With PBEsol, we obtain for Ni3Pd3Co in #160 (remark: without LO-TO splitting) a highest optical phonon frequency at Γ of 293 1/cm.
With r2SCAN, we obtain for Au3GeSb in #2 (remark: doubtful) a formation energy of 0.06 eV/atom.